First-principles data

ZnBe2O3 (space group Imm2) (temperature: 300) was studied in Boltzmann equation in PET-MAD, on a structure that the potential relaxed and DFT didn't, where its orientationally averaged κph at room temperature from the BTE with MLIP force constants equals 39.62 W/(m·K), its highest principal lattice thermal conductivity at room temperature from the Peierls–Boltzmann equation with a machine-learned force field equals 52.66 W/(m·K), its LTC in the most thermally resistive direction at room temperature from the phonon Boltzmann equation with MLIP force constants equals 29.85 W/(m·K), its highest-to-lowest directional ratio of lattice thermal conductivity κl at room temperature obtained by solving the BTE with a machine learning potential (MLP) equals 1.76, its isotropic average of κl at room temperature in the absence of isotopic disorder (MLFF-based Boltzmann transport calculation) equals 41.89 W/(m·K) and its MLIP-predicted mean relative line width of the phonon modes at room temperature from the Peierls-Boltzmann equation equals 0.75 %. Within Boltzmann equation in PET-MAD, on a structure that the potential relaxed and DFT didn't, CsCuO (space group Cmcm) (temperature: 300) is found to have an orientationally averaged κph at room temperature from the BTE with MLIP force constants of 1.21 W/(m·K), a highest principal lattice thermal conductivity at room temperature from the Peierls–Boltzmann equation with a machine-learned force field of 2.15 W/(m·K), a LTC in the most thermally resistive direction at room temperature from the phonon Boltzmann equation with MLIP force constants of 0.60 W/(m·K), a highest-to-lowest directional ratio of lattice thermal conductivity κl at room temperature obtained by solving the BTE with a machine learning potential (MLP) of 3.58, an isotropic average of κl at room temperature in the absence of isotopic disorder (MLFF-based Boltzmann transport calculation) of 1.22 W/(m·K) and a MLIP-predicted mean relative line width of the phonon modes at room temperature from the Peierls-Boltzmann equation of 6.67 %. Within Boltzmann equation in PET-MAD, on a structure that the potential relaxed and DFT didn't, lanthanum stannate (space group Fd-3m) (temperature: 300) is found to have an orientationally averaged κph at room temperature from the BTE with MLIP force constants of 6.14 W/(m·K), a highest principal lattice thermal conductivity at room temperature from the Peierls–Boltzmann equation with a machine-learned force field of 6.14 W/(m·K), a LTC in the most thermally resistive direction at room temperature from the phonon Boltzmann equation with MLIP force constants of 6.14 W/(m·K), a highest-to-lowest directional ratio of lattice thermal conductivity κl at room temperature obtained by solving the BTE with a machine learning potential (MLP) of 1.00, an isotropic average of κl at room temperature in the absence of isotopic disorder (MLFF-based Boltzmann transport calculation) of 6.17 W/(m·K) and a MLIP-predicted mean relative line width of the phonon modes at room temperature from the Peierls-Boltzmann equation of 2.16 %. Within Boltzmann equation in PET-MAD, on a structure that the potential relaxed and DFT didn't, Ge5Te6 (space group Cc) (temperature: 300) is found to have an orientationally averaged κph at room temperature from the BTE with MLIP force constants of 0.24 W/(m·K), a highest principal lattice thermal conductivity at room temperature from the Peierls–Boltzmann equation with a machine-learned force field of 0.27 W/(m·K), a LTC in the most thermally resistive direction at room temperature from the phonon Boltzmann equation with MLIP force constants of 0.20 W/(m·K), a highest-to-lowest directional ratio of lattice thermal conductivity κl at room temperature obtained by solving the BTE with a machine learning potential (MLP) of 1.33, an isotropic average of κl at room temperature in the absence of isotopic disorder (MLFF-based Boltzmann transport calculation) of 0.24 W/(m·K) and a MLIP-predicted mean relative line width of the phonon modes at room temperature from the Peierls-Boltzmann equation of 5.02 %. Within Boltzmann equation in PET-MAD, on a structure that the potential relaxed and DFT didn't, ordered RbW0.5Mo0.5SbO6 (space group P41) (temperature: 300) is found to have an orientationally averaged κph at room temperature from the BTE with MLIP force constants of 1.26 W/(m·K), a highest principal lattice thermal conductivity at room temperature from the Peierls–Boltzmann equation with a machine-learned force field of 1.38 W/(m·K), a LTC in the most thermally resistive direction at room temperature from the phonon Boltzmann equation with MLIP force constants of 1.20 W/(m·K), a highest-to-lowest directional ratio of lattice thermal conductivity κl at room temperature obtained by solving the BTE with a machine learning potential (MLP) of 1.15, an isotropic average of κl at room temperature in the absence of isotopic disorder (MLFF-based Boltzmann transport calculation) of 1.26 W/(m·K) and a MLIP-predicted mean relative line width of the phonon modes at room temperature from the Peierls-Boltzmann equation of 3.10 %. Within Boltzmann equation in PET-MAD, on a structure that the potential relaxed and DFT didn't, Na2NiO2 (space group Cmc21) (temperature: 300) is found to have an orientationally averaged κph at room temperature from the BTE with MLIP force constants of 7.46 W/(m·K), a highest principal lattice thermal conductivity at room temperature from the Peierls–Boltzmann equation with a machine-learned force field of 16.47 W/(m·K), a LTC in the most thermally resistive direction at room temperature from the phonon Boltzmann equation with MLIP force constants of 2.73 W/(m·K), a highest-to-lowest directional ratio of lattice thermal conductivity κl at room temperature obtained by solving the BTE with a machine learning potential (MLP) of 6.04, an isotropic average of κl at room temperature in the absence of isotopic disorder (MLFF-based Boltzmann transport calculation) of 7.51 W/(m·K) and a MLIP-predicted mean relative line width of the phonon modes at room temperature from the Peierls-Boltzmann equation of 2.36 %. Within Boltzmann equation in PET-MAD, on a structure that the potential relaxed and DFT didn't, ZnGa2GeN4 (space group Pmn21) (temperature: 300, grain: 20) is found to have an orientationally averaged κph at room temperature from the BTE with MLIP force constants of 92.29 W/(m·K), a highest principal lattice thermal conductivity at room temperature from the Peierls–Boltzmann equation with a machine-learned force field of 94.85 W/(m·K), a LTC in the most thermally resistive direction at room temperature from the phonon Boltzmann equation with MLIP force constants of 88.84 W/(m·K), a highest-to-lowest directional ratio of lattice thermal conductivity κl at room temperature obtained by solving the BTE with a machine learning potential (MLP) of 1.07, an isotropic average of κl at room temperature in the absence of isotopic disorder (MLFF-based Boltzmann transport calculation) of 101.47 W/(m·K) and a MLIP-predicted mean relative line width of the phonon modes at room temperature from the Peierls-Boltzmann equation of 0.45 %. LaBiPtO6 (space group P312) (temperature: 300) was studied in Boltzmann equation in PET-MAD, on a structure that the potential relaxed and DFT didn't, where its orientationally averaged κph at room temperature from the BTE with MLIP force constants equals 5.59 W/(m·K), its highest principal lattice thermal conductivity at room temperature from the Peierls–Boltzmann equation with a machine-learned force field equals 6.11 W/(m·K), its LTC in the most thermally resistive direction at room temperature from the phonon Boltzmann equation with MLIP force constants equals 4.56 W/(m·K), its highest-to-lowest directional ratio of lattice thermal conductivity κl at room temperature obtained by solving the BTE with a machine learning potential (MLP) equals 1.34, its isotropic average of κl at room temperature in the absence of isotopic disorder (MLFF-based Boltzmann transport calculation) equals 5.60 W/(m·K) and its MLIP-predicted mean relative line width of the phonon modes at room temperature from the Peierls-Boltzmann equation equals 1.20 %. Sc3GaO6 (space group Ia-3) (temperature: 300) was studied in Boltzmann equation in PET-MAD, on a structure that the potential relaxed and DFT didn't, where its orientationally averaged κph at room temperature from the BTE with MLIP force constants equals 6.14 W/(m·K), its highest principal lattice thermal conductivity at room temperature from the Peierls–Boltzmann equation with a machine-learned force field equals 6.14 W/(m·K), its LTC in the most thermally resistive direction at room temperature from the phonon Boltzmann equation with MLIP force constants equals 6.14 W/(m·K), its highest-to-lowest directional ratio of lattice thermal conductivity κl at room temperature obtained by solving the BTE with a machine learning potential (MLP) equals 1.00, its isotropic average of κl at room temperature in the absence of isotopic disorder (MLFF-based Boltzmann transport calculation) equals 6.15 W/(m·K) and its MLIP-predicted mean relative line width of the phonon modes at room temperature from the Peierls-Boltzmann equation equals 2.20 %. Within Boltzmann equation in PET-OMat, on a structure that the potential relaxed and DFT didn't, K3Ni2O4 (space group Cmcm) (temperature: 300) (remark: without scattering by spins) is found to have an orientationally averaged κph at room temperature from the BTE with MLIP force constants of 2.69 W/(m·K), a highest principal lattice thermal conductivity at room temperature from the Peierls–Boltzmann equation with a machine-learned force field of 4.41 W/(m·K), a LTC in the most thermally resistive direction at room temperature from the phonon Boltzmann equation with MLIP force constants of 1.53 W/(m·K), a highest-to-lowest directional ratio of lattice thermal conductivity κl at room temperature obtained by solving the BTE with a machine learning potential (MLP) of 2.88, an isotropic average of κl at room temperature in the absence of isotopic disorder (MLFF-based Boltzmann transport calculation) of 2.72 W/(m·K) and a MLIP lattice thermal conductivity in the a direction at room temperature from the phonon BTE of 2.12 W/(m·K). Within Boltzmann equation in PET-MAD, on a structure that the potential relaxed and DFT didn't, RbKTiMoN4 (space group Pca21) (temperature: 300) is found to have an orientationally averaged κph at room temperature from the BTE with MLIP force constants of 1.33 W/(m·K), a highest principal lattice thermal conductivity at room temperature from the Peierls–Boltzmann equation with a machine-learned force field of 1.38 W/(m·K), a LTC in the most thermally resistive direction at room temperature from the phonon Boltzmann equation with MLIP force constants of 1.30 W/(m·K), a highest-to-lowest directional ratio of lattice thermal conductivity κl at room temperature obtained by solving the BTE with a machine learning potential (MLP) of 1.06, an isotropic average of κl at room temperature in the absence of isotopic disorder (MLFF-based Boltzmann transport calculation) of 1.33 W/(m·K) and a MLIP-predicted mean relative line width of the phonon modes at room temperature from the Peierls-Boltzmann equation of 5.58 %. CaLu2Be2As4 (space group R-3m) (temperature: 300) was studied in Boltzmann equation in PET-MAD, on a structure that the potential relaxed and DFT didn't, where its orientationally averaged κph at room temperature from the BTE with MLIP force constants equals 9.72 W/(m·K), its highest principal lattice thermal conductivity at room temperature from the Peierls–Boltzmann equation with a machine-learned force field equals 11.54 W/(m·K), its LTC in the most thermally resistive direction at room temperature from the phonon Boltzmann equation with MLIP force constants equals 6.10 W/(m·K), its highest-to-lowest directional ratio of lattice thermal conductivity κl at room temperature obtained by solving the BTE with a machine learning potential (MLP) equals 1.89, its isotropic average of κl at room temperature in the absence of isotopic disorder (MLFF-based Boltzmann transport calculation) equals 9.78 W/(m·K) and its MLIP-predicted mean relative line width of the phonon modes at room temperature from the Peierls-Boltzmann equation equals 0.68 %.